Calculated properties

Calculations on the recoil ejection of Ge from the surface of clean Ge(100)-p(2×2) buckled-dimer surface after addition of 3.1 O atoms per nm² (kick along the outward normal to the Ge atom, which has 1 Ge-Ge and 3 Ge-O bonds to the surface and is outermost, 1.28 nm² cell at 0 K) with HSE06 on r2SCAN geometries (remark: the same calculation in r2SCAN missed its lab check on differences between elements' cohesive energies) yield a frozen-atom removal energy (to take neutral Ge far away with every atom frozen) of 7.53 eV.